First-principles data

Compound & Symmetry & System & Theory & Calculated E$_{gap}$ [eV] & measured \\
\hline
rhombohedral stannic selenide & R$\bar{3}$m & - & HSE06+D3 & 1.15 & SnSe2 (P-3m1): band gap 1.03 eV \\
monoclinic Sr$_2$Y$_2$Au$_2$Se$_3$S$_3$ & Pm & - & HSE & 1.42 & - \\
Sc2Zn & I4/mmm & (100) surface, 6.5 Å film & LDA & 0.00 & - \\
CaF2-type uranium dinitride & - & - & rSCAN & 0.87 & - \\